First-principles data

At the r2SCAN level, O_i in amorphous In$_{2}$O$_{3}$ (charge -1, with O bonded to In at 2.16 Å, In at 2.18 Å, In at 2.21 Å, In at 2.29 Å) (remark: a learned potential made the glass) shows a Bader charge on that O atom of -1.30 e.

At the r2SCAN level, interstitial O in amorphous In-Ga-Zn-O with an In:Ga:Zn atomic ratio of 3:2:1 (defect of charge -1, O–Zn, O–In and O–In bonds 1.98, 2.09 and 2.20 Å long, respectively) (remark: a learned potential made the glass) shows a Bader charge on that O atom of -1.29 e.